DFT results

Formula & Case & Theory & Remark & Result \\
\hline
reaction Ru(CH2CHCHCH2)(PhEt)* → Ru(CH2CHCHCH2)* + PhEt* on Ru(0001) precovered with 7.5 H per nm² & 1.59 nm² cell, PhEt: ethylbenzene & harmonic transition-state theory on rev-vdW-DF2 & this method missed its lab check on clean surfaces' barriers; a bond is so stretched that an adsorbate may be little more than its pieces; may be too fast, as any rise to the separated fragments isn't counted & log10 of the forward rate constant in s⁻¹ at 200 °C 12.6; log10 of the forward rate constant in s⁻¹ at 300 °C 12.6; log10 of the forward rate constant in s⁻¹ at 400 °C 12.6 \\
CH₃CH₂OH(ads) → CH₃CHOH(ads) + H(ads) on Mo(110) at a PF₃ precoverage of 3.6 nm⁻² & lateral cell area: 1.12 nm² & harmonic transition-state theory on RPBE//rev-vdW-DF2 & - & log10 of the forward rate constant in s⁻¹ at 200 °C 3.3; log10 of the forward rate constant in s⁻¹ at 300 °C 4.9; log10 of the forward rate constant in s⁻¹ at 400 °C 6.1; log₁₀(k_−1/s⁻¹), reverse step, per site with θ = 1 for each reacting adsorbate, T = 300 °C 6.7 \\